## the gas-phase dissociative electron attachment e⁻ + BeF2 → BeF + F⁻
ωB97M-V//ωB97X-D3(BJ) results
remark: not checked against measurements
thermochemical reaction threshold ΔE(0 K): 3.86 eV

## B2 MgAu (Pm-3m), r2SCAN structure
LAK + Boltzmann transport with a constant mean free path results
remark: the same calculation in r2SCAN missed its lab check
low-field Hall coefficient R_0 at T = 295 K: -0.387 ×10⁻¹⁰ m³/C

## gas-phase reaction Rh(EtCp)(C2H4)2 → Rh(EtCp)(C2H4) + C2H4
a collision-limit estimate on CCSD(T)//PBE0-D3(BJ) results
remark: not checked against measurements
upper limit of log10 k∞ (k∞ in s⁻¹) at 200 °C: 0.1
upper limit of log10 k∞ (k∞ in s⁻¹) at 300 °C: 3.3
upper limit of log10 k∞ (k∞ in s⁻¹) at 400 °C: 5.6

## parallel bilayer of HfS2 midway between AbC AbC and AbC BcA stacking, sites lettered from the bottom, anions in capitals
optB86b-vdW results
remark: not checked against measurements; sensitive to the choice of valence shells
stacking energy relative to AbC AbC: 25.28 meV per unit cell
interlayer spacing d (between the facing atomic planes): 3.110 angstrom

## amorphous In-Ga mixed oxide with a molar In-to-Ga ratio of 1:1, O atom (bonded to 4 In; to 3 In and 1 Ga without the defect; 3.38 Å from the defect) at interstitial H (charge -1; as a hydroxyl; nearest metals Ga at 2.4 Å, In at 2.6 Å, In at 2.7 Å, Ga at 2.8 Å and Ga at 2.9 Å)
HSE06 on r²SCAN geometries results
remark: such values missed their lab check; a learned potential made the glass; the structure isn't a minimum in HSE06; metals trap two of the electrons, and in HSE06 such forms are almost never as stable as charge +1; includes a lasting rearrangement of the glass; the sign means little, as η is near 1
oxygen-17 quadrupolar coupling C_Q: -2.92 MHz

## XeF2 on p(2×2)-O/Ir(111), 0.25 ML O in fcc hollows, coverage 0.98 per nm², reacted: split into Xe (on Ir) and 2 × F (on Ir), 2 Xe-F bonds opened
vdW-DF2 results
remark: not checked against measurements; other products may be lower
reactive adsorption energy E_ads vs. gas-phase adsorbate (more negative = stronger binding): -3.89 eV

## amorphous Si3N4 with 4.3 NH2 and 4.3 NH per nm², MoOF4 adsorbed on a full inhibitor layer of acetic acid (bound by AcOH + NH2* → C2H3O2* + NH3; 4.3 per nm²), 1.16 nm² cell, gas at 10 Pa
transition-state theory on r²SCAN+rVV10 results
remark: not checked against measurements; one patch of a glass that a learned potential made; the slab has a lower form; with estimated vibrations
common logarithm of the fraction of sites occupied by the intact molecule at equilibrium at 400 °C, disregarding reactions: -2.9

## rutile MgF2, point defect P(Mg)
r²SCAN with HSE06 band edges results
zero-phonon line for hole capture in charge state 0: 6.10 eV
relaxation energy for hole capture in charge state 0: 2.84 eV
average vibrational quantum for hole capture by a center of charge 0: 42 meV
lower limit on the Huang–Rhys factor for hole capture by a center of charge 0: 68.4
classical NMP hole-capture barrier (initial charge state 0): 0.93 eV
free-to-bound emission linewidth at 300 K (hole capture in charge state 0): 0.99 eV

## Ar–Ag pair (neutral atoms, isolated), lowest electronic state found
scalar-relativistic r²SCAN results
HOMO eigenvalue at an interatomic distance of 0.6 Å: -2.12 eV
HOMO eigenvalue at an interatomic distance of 0.7 Å: -3.44 eV
HOMO eigenvalue at an interatomic distance of 0.8 Å: -3.46 eV
HOMO eigenvalue at an interatomic distance of 0.9 Å: -3.52 eV
HOMO eigenvalue at an interatomic distance of 1 Å: -3.57 eV
HOMO eigenvalue at an interatomic distance of 1.1 Å: -3.61 eV

## Al2Cu (I4/mcm), carbon diffusing interstitially
r²SCAN+rVV10 on rescaled r²SCAN geometries results
remark: not checked against measurements
E_m along [001] (no ZPE): 0.86 eV
activation energy for migration parallel to [001] including r2SCAN zero-point energy: 0.83 eV

## a-InGaZnO4 (cooling rate 270 K/ps), O atom (bonded to 1 Ga and 2 Zn; 3.54 Å from the defect) at an O vacancy (charge 0; the missing O was bonded to 2 In and 1 Ga; nearest metals In at 1.7 Å, In at 1.8 Å, Ga at 2.4 Å, Ga at 3.5 Å and In at 3.7 Å)
r2SCAN meta-GGA results
remark: such values missed their lab check; a learned potential made the glass; includes a lasting rearrangement of the glass
oxygen-17 quadrupolar coupling C_Q: 5.50 MHz
asymmetry parameter η of the electric field gradient tensor: 0.71

## amorphous Ta2O5 film surface with an areal OH density of 4.7/nm², MoO2Cl2 adsorbed on a full inhibitor layer of butylphosphonic acid (bound by BuPO3H2 + OH* → PC4H10O3* + H2O; 4.7 per nm²), less one molecule per cell,, 1.27 nm² cell, gas at 10 Pa
transition-state theory on rev-vdW-DF2//r²SCAN+rVV10 results
remark: not checked against measurements; one patch of a glass that a learned potential made; the reference layer relaxed to a lower form; the slab has a lower form; with estimated vibrations
common logarithm of the fraction of sites occupied by the intact molecule at equilibrium at 400 °C, disregarding reactions: -6.4

## one Rh atom on free-standing pristine monolayer 1T-PtS2
r²SCAN+rVV10 results
remark: this method missed its lab check; may not be converged
relative energy of the permeation transition state (reference: isolated atom): -0.65 eV
saddle-point energy for Rh permeation through the sheet, relative to bulk Rh: 5.13 eV

## amorphous HfO2 film surface with an areal OH density of 6.7/nm², reaction O-H* + HfCl4 → O-HfCl3* + HCl at a full inhibitor layer of 3-hexyne (bound by hexyne + H* → C6H11*; 2.5 per nm²), 1.19 nm² cell, gas at 10 Pa
transition-state theory on ωB97M-V//r²SCAN+rVV10 results
remark: not checked against measurements; includes a rearrangement of the surface; one patch of a glass that a learned potential made; with estimated vibrations
log10 of the site-normalised net rate (s⁻¹) at 150 °C, parallel reactions not considered: -3.2
log10 of the site-normalised net rate (s⁻¹) at 250 °C, parallel reactions not considered: -0.1
log10 of the site-normalised net rate (s⁻¹) at 350 °C, parallel reactions not considered: 2.0

## H-passivated Si(100)-2×1 with each dimer atom bonded to one H, reaction Si-H* + TiI4 → Si-I* + TiHI3, 1.18 nm² cell, gas at 10 Pa
transition-state theory on optB88-vdW//r²SCAN+rVV10 results
remark: not checked against measurements
E_A (Arrhenius) for volatile product desorption at 250 °C: 0.63 eV
log10 k_des (k_des in s⁻¹) for the gaseous product at 250 °C: 12.4

## ZrHfO4 (P-1), point defect Al(i), an ordered alloy
r2SCAN meta-GGA results
Bader charge of the Al atom in charge state +3: 2.56 e
Bader charge of the Al atom in charge state +1: 1.76 e